DFT results

* In5As3Se3 (Pmm2, orthorhombic): r²SCAN+rVV10 formation energy -0.5 eV per atom
* CuGeP2 (Pmc21): r²SCAN atomic volume 19 Å^3/atom
* MgGaSbSe (Pmm2): HSE calculated Eg (direct) 1.13 eV
* ZnAlBiTe (P3m1, trigonal): HSE calculated VBM–CBM gap 1.1 eV
* MoFe2Si5 (P-4n2, tetragonal), temperature: 300: Boltzmann equation in PET-MAD, on a structure that the potential relaxed and DFT didn't wave-like tunneling fraction of κL at 300 K from the Boltzmann transport equation with a machine learning potential 33.34 %, four-phonon scattering rate normalized to the total rate for heat-carrying phonons at 300 K (BTE with MLP force constants) 10.8 %, mean free path above which phonons carry half of the heat at 300 K (Boltzmann transport, machine-learned potential) 10.0 nm, a-axis lattice thermal conductivity at 300 K (BTE, machine-learned potential) 2.12 W/m·K, lattice contribution to the thermal conductivity along b at 300 K (Boltzmann transport, ML interatomic potential) 2.12 W/m·K, κL along c at 300 K (MLIP-BTE) 1.97 W/m·K
* YAlTiO5 (C2/c, monoclinic): a fit to the RPA's screening (on r²SCAN's bands) screening parameter 1.40 Å⁻¹
* ScNb13N (P4/mmm, tetragonal), (111) facet: r²SCAN surface formation energy 2.2 J m⁻²
* Cu2BeRe6Te3S8 (C2/c): r²SCAN atomic volume 23 Å^3/atom
* NiPtS2Br2 (R-3m, rhombohedral): r²SCAN+rVV10 Λ50 at 300 K (phonon BTE, r2SCAN) 114.0 nm, 4-phonon to total scattering rate ratio for heat-carrying modes (phonon BTE, r2SCAN, 300 K) 8.7 %
* Hf3Zr4GeO16 (P1, triclinic): HSE magnetization M 0.0 μB/atom
* orthorhombic ruthenium ditelluride, temperature: 900, bands: hse06, carriers: electrons, doping: 19: strained cells' levels (r²SCAN, without spin-orbit coupling) deformation potential Ξ of the conduction band 3.3 eV
* LaIr2CdBi2 (P-4m2, tetragonal): r²SCAN+rVV10 magnetization M 0.0 μB/atom
* MgV3O6 (P1): r²SCAN+U calculated Eg (direct) 0.63 eV
* YbRh3Ga2 (P6/mmm): r²SCAN atomic volume 17 Å^3/atom
* CaMg3Co2H12 (P-4m2, tetragonal): r²SCAN atomic volume 8 Å^3/atom
* Mg5Ag5Sb (P3m1, trigonal): r²SCAN+rVV10 atomic volume 19 Å^3/atom
* SrCuSi (P63/mmc, hexagonal): r²SCAN shear modulus of elasticity 29 GPa, modulus of elasticity 75 GPa
* K2Ba6Cd7Sn9Ge30 (R3, rhombohedral), temperature: 300: Boltzmann equation in r²SCAN+rVV10 Tr(κL)/3 at 300 K from DFT (r2SCAN) and the Boltzmann transport equation 0.57 W/m·K, lattice thermal conductivity along the least conductive direction at 300 K (BTE, r2SCAN) 0.52 W/m·K, κL,max/κL,min at 300 K (r2SCAN, BTE) 1.13, mean relative phonon linewidth at 300 K (dispersion-corrected r2SCAN) 2.2 %, relative coherence contribution to the lattice thermal conductivity at 300 K (dispersion-corrected r2SCAN) 32 %
* KNa5AlAs3 (P21/c, monoclinic): HSE calculated VBM–CBM gap 1.1 eV
* NaCl-type thulium monosulfide: r²SCAN+rVV10, for the best-conducting or the mean polarisation lowest plasmon energy ħω_p (highest-conductivity or averaged polarization) 3.25 eV
* SrGd2O4 (Pnma, orthorhombic): HSE06, on the structure from r²SCAN high-frequency dielectric constant (HSE06) 3.86
* Ca2ReC2 (Pnma): GGA-PBEsol volumetric mass density 5.54 g/cc, density of states at the Fermi level 0.25 per eV per atom
* RhAl3 (Cmcm): r²SCAN volumetric mass density 5.16 g/cc, atomisation energy per atom 4.73 eV per atom, density of states at the Fermi level 0.245 per eV per atom
* Y4BiTe3 (Pm-3m, cubic): GGA-PBEsol formation energy -1.3 eV per atom